Computed values

A Co-on-Fe substitution (CoFe) in ferric titanate (C2/c) (1 in every 8 substituted) was studied in HSE06, where its substitution energy E_sub equals 1.32 eV.
Within MACE-MPA-0 (machine-learned potential), a Fe-on-Ga substitution (FeGa) in GaAg₂GeTe₄ (I-4) (1 in every 4 substituted) is found to have a substitution energy E_sub of 0.93 eV.
Within PBEsol, an As-on-N substitution (AsN) (next to 1 Al, 1 Ge and 2 Mg) in Al₂MgGeN₄ (Pm) (1 in every 16 substituted) is found to have a substitution energy E_sub of 4.59 eV.
A Mn-on-Mo substitution (MnMo) in intermetallic Ta₃Mo₂ (I4/mmm) (1 in every 10 substituted) was studied in OFR2 (remark: doubtful: it includes the strain energy of another functional's geometry), where its substitution energy E_sub equals 0.06 eV.
A Cd-on-Ag substitution (CdAg) in intermetallic Mg₁₃Ag₂ (P-1) (1 in every 6 substituted) was studied in PBEsol (remark: doubtful: the k-mesh, or the interpolation on it, may be too coarse), where its substitution energy E_sub equals 0.19 eV.
Within MACE-MPA-0 (machine-learned potential), a Mg-on-In substitution (MgIn) in CsCl-type InPd (1 in every 16 substituted) is found to have a substitution energy E_sub of -0.75 eV.
Within HSE06, Ga substituting for Nb in rhombohedral KNbO3 (R3m) (1 in 9) (remark: doubtful: it includes the strain energy of another functional's geometry) is found to have a substitution energy E_sub of 9.22 eV.
A Pt-on-Au substitution (PtAu) (site 2 of 4) in intermetallic Au₄AgCu₂Sn₅ (P3m1) (1 in every 12 substituted) was studied in r2SCAN+SOC (remark: doubtful: it includes the strain energy of another functional's geometry), where its substitution energy E_sub equals -0.80 eV.
Within HSE06, an In-on-Cd substitution (InCd) in ytterbium cadmium sulfide Yb₂CdS₄ (I4₁/amd) (1 in every 4 substituted) is found to have a substitution energy E_sub of -1.46 eV.
A Pd-on-Si substitution (PdSi) in C54 titanium disilicide (Fddd) (1 in every 24 substituted) was studied in r2SCAN, where its substitution energy E_sub equals 1.10 eV.
A S-on-O substitution (SO) in BiRaO₂I (C2/c) (1 in every 12 substituted) was studied in HSE06, where its substitution energy E_sub equals 2.32 eV.
A Nb-on-Cd substitution (NbCd) in cadmium diarsenide (I4₁22) (1 in every 8 substituted) was studied in MS2 (remark: doubtful: it includes the strain energy of another functional's geometry), where its substitution energy E_sub equals 1.63 eV.
A Bi-on-Te substitution (BiTe) (site 1 of 2) in Zn₅CdS₄Te₂ (P3m1) (1 in every 8 substituted) was studied in PBEsol, where its substitution energy E_sub equals 1.57 eV.
Within r2SCAN+rVV10, an Os-on-Ru substitution (OsRu) in calcium ruthenium oxide CaRuO₄ (I4₁/amd) (1 in every 8 substituted) is found to have a substitution energy E_sub of -0.26 eV.
An Al-on-Ge substitution (AlGe) in zinc germanium arsenide (P-4m2) (1 in every 8 substituted) was studied in PET-OMAD-S (machine-learned potential), where its substitution energy E_sub equals -0.57 eV.
Within MS0, a Ta-on-In substitution (TaIn) in w-indium(III) nitride (1 in every 18 substituted) (remark: doubtful: it includes the strain energy of another functional's geometry) is found to have a substitution energy E_sub of -1.86 eV.
Al substituting for Sn (site 1 of 3) in LaPtSn2 (P21/m) (1 in 16) was studied in N12 (remark: doubtful: it includes the strain energy of another functional's geometry), where its substitution energy E_sub equals -0.08 eV.
A Ti-on-Zr substitution (Ti_Zr) (site 4 of 4) in VZr₄CN₄ (Cm) (1 in every 12 substituted) was studied in PBEsol, where its substitution energy E_sub equals 0.31 eV.
Within SCAN+rVV10, an O-on-N substitution (ON) (3-fold site) in strontium nitride SrN₆ (Fddd) (1 in every 36 substituted) (remark: doubtful: it includes the strain energy of another functional's geometry) is found to have a substitution energy E_sub of -0.61 eV.
Within PET-MAD-S 1.6 (machine-learned potential), Te substituting for Sb (site 5 of 7) in In2Ga5Sb7 (P1) (1 in 14) is found to have a substitution energy E_sub of -0.06 eV.
Within r2SCAN, an Ir-on-Co substitution (IrCo) in manganese cobalt silicide Mn₃CoSi₄ (R3) (1 in every 4 substituted) is found to have a substitution energy E_sub of -0.54 eV.
A Cl-on-Se substitution (ClSe) in SnCdCu₂S₂Se₂ (Fmm2) (1 in every 8 substituted) was studied in r2SCAN+SOC (remark: doubtful: it includes the strain energy of another functional's geometry), where its substitution energy E_sub equals 0.14 eV.
Within SevenNet-0 (machine-learned potential), a Zr-on-Eu substitution (ZrEu) in europium iridium aluminum silicide EuIrAl₄Si₂ (P4/mmm) (1 in every 4 substituted) is found to have a substitution energy E_sub of 1.08 eV.
Within HSE06, a Pb-on-Mo substitution (PbMo) (next to 6 Mo and 2 Ta) in intermetallic TaMo₈ (I4/mmm) (1 in every 24 substituted) (remark: doubtful: it includes the strain energy of another functional's geometry) is found to have a substitution energy E_sub of 2.61 eV.